HSE06 (relaxed in HSE06) predicts that one H sitting in an O vacancy of amorphous In-Ga oxide having In:Ga = 1:2 (mean over sites, Fermi level at the conduction band minimum, against ½O2 and ½H2) (remark: a learned potential made the glass; not checked against measurements; some of its traps are shallow in r2SCAN, and may ionise in a larger cell) has a formation energy (charge -1) of 4.48 eV.
r2SCAN+rVV10//rev-vdW-DF2 gives cyclic surface species [CH(SiI)CHCHCHCH] on the Si termination of NiSi$_{2}$(111) (remark: the same calculation in rev-vdW-DF2 missed its lab check) a formation energy (against HI(g), SiH4(g), CH4(g) and H2(g)) of 4.49 eV.